LuWO4 (P2/c), +1.6% biaxial strain in the (010) plane by GGA-PBEsol => lowest q = 0 optical phonon frequency ν_opt (minus sign if imaginary) 77.52 cm-1
Co2SiGe2 (P-3m1) by r²SCAN => lowest q = 0 optical phonon frequency ν_opt (minus sign if imaginary) 147.4 cm-1
tetragonal HfTi₂Ag₃ (P4/mmm) by GGA-PBEsol => lowest q = 0 optical phonon frequency ν_opt (minus sign if imaginary) 65.25 cm-1
rhombohedral EuOH (R-3m), (0001) in-plane biaxial strain of -1.5% by GGA-PBEsol => lowest q = 0 optical phonon frequency ν_opt (minus sign if imaginary) 99.34 cm-1
cubic Cs₂PtH₆ (Fm-3m) by GGA-PBEsol => lowest q = 0 optical phonon frequency ν_opt (minus sign if imaginary) 58.21 cm-1
tetragonal V₄Cr (I4/m) by r²SCAN => lowest q = 0 optical phonon frequency ν_opt (minus sign if imaginary) 198.8 cm-1
tetragonal YScCu₂O₂S₂ (P4mm) by SevenNet-0+D3(BJ) (machine-learned potential) => lowest q = 0 optical phonon frequency ν_opt (minus sign if imaginary) 33.53 cm-1
Ruddlesden-Popper Ba₂ZrO₄, at 3 gigapascals by r2SCAN+D3(BJ) => lowest q = 0 optical phonon frequency ν_opt (minus sign if imaginary) 91.54 cm-1, one-third of the trace of the high-frequency dielectric tensor 4.186, direction-averaged n(0) 2.046, birefringence (n_e − n_o) 0.038
tetragonal Zr₂Ti₂BiSb (I4mm) by PET-OMAD-S (machine-learned potential) => lowest q = 0 optical phonon frequency ν_opt (minus sign if imaginary) 69.88 cm-1
3R-MoSe₂, under uniaxial strain of -3% in the [11-20] direction, other dimensions fixed by HSE06+D3 => lowest q = 0 optical phonon frequency ν_opt (minus sign if imaginary) 178.5 cm-1
Ta4Mo3 (P6/mmm) by HSE => lowest q = 0 optical phonon frequency ν_opt (minus sign if imaginary) 105.3 cm-1
trigonal ordered GaP₀.₅As₀.₃₇₅Sb₀.₁₂₅ (P3m1), in the unit cell of In₈P₄As₃Sb by r²SCAN => lowest q = 0 optical phonon frequency ν_opt (minus sign if imaginary) 30.48 cm-1
orthorhombic ordered Ga₀.₂₅Al₀.₇₅P₀.₇₅Sb₀.₂₅ (Amm2) by GFN1-xTB (tight binding) => lowest q = 0 optical phonon frequency ν_opt (minus sign if imaginary) 31.62 cm-1
rhombohedral Sr₂BN₂H (R-3m) by GGA-PBEsol => lowest q = 0 optical phonon frequency ν_opt (minus sign if imaginary) 50.91 cm-1, one-third of the trace of the high-frequency dielectric tensor 3.789, direction-averaged n(0) 1.947, birefringence (n_e − n_o) 0.043
hcp Co, -2% axial strain in the [1-100] direction by GGA-PBEsol => lowest q = 0 optical phonon frequency ν_opt (minus sign if imaginary) 162.0 cm-1
cubic ZnPd₂In (Fm-3m) by HSE => lowest q = 0 optical phonon frequency ν_opt (minus sign if imaginary) 111.5 cm-1
tetragonal ordered Ba₀.₂₅Sr₀.₇₅ClI (I4mm), in the unit cell of BaSr₃Cl₄Br₄ by r²SCAN => lowest q = 0 optical phonon frequency ν_opt (minus sign if imaginary) 29.39 cm-1, one-third of the trace of the high-frequency dielectric tensor 3.552, direction-averaged n(0) 1.885, birefringence (n_e − n_o) -0.059
InAl4P4Sb (R3m), -1.5% uniaxial strain along [11-20] by r²SCAN => lowest q = 0 optical phonon frequency ν_opt (minus sign if imaginary) 42.33 cm-1
triclinic Rb₂SeSO₅ (P1) by GGA-PBEsol => lowest q = 0 optical phonon frequency ν_opt (minus sign if imaginary) 47.09 cm-1, one-third of the trace of the high-frequency dielectric tensor 2.526, direction-averaged n(0) 1.589
rhombohedral La₂Co₃Ge (R-3m) by r²SCAN => lowest q = 0 optical phonon frequency ν_opt (minus sign if imaginary) 47.97 cm-1
Hf2TiTaN (P4/mmm) by GGA-PBEsol => lowest q = 0 optical phonon frequency ν_opt (minus sign if imaginary) 117.3 cm-1
orthorhombic NaTl₃Br₄ (Cmmm), +1% axial strain in the [010] direction by GGA-PBEsol => lowest q = 0 optical phonon frequency ν_opt (minus sign if imaginary) 22.95 cm-1, one-third of the trace of the high-frequency dielectric tensor 4.751, direction-averaged n(0) 2.180
rhombohedral Bi₂Se₃, -4.5% axial strain in the [0001] direction by rVV10 => lowest q = 0 optical phonon frequency ν_opt (minus sign if imaginary) 42.62 cm-1
ScAlN2 (P-4m2), -2% biaxial strain in the (001) plane by r²SCAN => lowest q = 0 optical phonon frequency ν_opt (minus sign if imaginary) 266.4 cm-1, average κ_L at 300 K 95.43 W/m·K, κ_L (⊥ c, 300 K) 112.0 W/m·K, κ_ph ∥ c at 300 K 62.35 W/m·K, orientation-averaged phonon thermal conductivity at 300 K for isotopically pure material 95.50 W/m·K